Calculated properties

the Langmuir–Hinshelwood step RuCl2(CO)3* + BH2* → RuCl(CO)3* + BH2Cl* on Ru(0001) was studied in optB88-vdW//rev-vdW-DF2 (remark: the same calculation in rev-vdW-DF2 missed its lab check; only an estimate, as no saddle converged), where its transition-state energy relative to the separately adsorbed reactants equals 0.53 eV.

Within optB88-vdW//rev-vdW-DF2, the reaction MoO2Cl2* + Zn* → MoO2Cl* + ZnCl* on Mo(110) precovered with 14.3 Zn per nm² (1.12 nm² cell) (remark: the same calculation in rev-vdW-DF2 missed its lab check on clean surfaces' barriers; the barrier may be too low, as DFT didn't follow the whole path; DFT didn't follow the whole path) is found to have a transition-state energy relative to the separately adsorbed reactants of 0.08 eV.